First-principles data

[PBEsol] ruthenium metal [P63/mmc], ordered alloy with Pt substituting for 1 of 16 Ru atoms, neutral Ru15Pt cell of symmetry P-6m2, in tension along [0001], other stresses relaxed (remark: not checked against measurements; earlier instabilities weren't tested; the pure host has one before its peak): theoretical tensile strength, taken at the first true-stress peak = 41.1 GPa, nominal tensile strain at the stress maximum = 12.5 %, ideal tensile strength change (σ_alloy − σ_host)/σ_host = -13.8 %